{"formula": "hexagonal TaN", "sg": "P-6m2", "case": "vacancy-assisted Rh migration, substitutional on the N site, paired with a N vacancy, chemical potentials limited by the elemental phases or spontaneous vacancy formation, competing compounds neglected", "xc": "PBEsol on r2SCAN geometries", "remark": "the same calculation in r2SCAN missed its lab check; diffusion in real samples may be far faster", "activation energy of diffusion with equilibrium vacancies, Ta-rich [eV]": 5.13, "activation energy of diffusion with equilibrium vacancies, N-rich [eV]": 7.79}
{"formula": "hexagonal NbN", "sg": "P-6m2", "case": "vacancy-assisted Os migration, substitutional on the Nb site, paired with a Nb vacancy, chemical potentials limited by the elemental phases or spontaneous vacancy formation, competing compounds neglected", "xc": "PBEsol on r2SCAN geometries", "remark": "the same calculation in r2SCAN missed its lab check; diffusion in real samples may be far faster", "activation energy of diffusion with equilibrium vacancies, Nb-rich [eV]": 6.02, "activation energy of diffusion with equilibrium vacancies, N-rich [eV]": 3.35}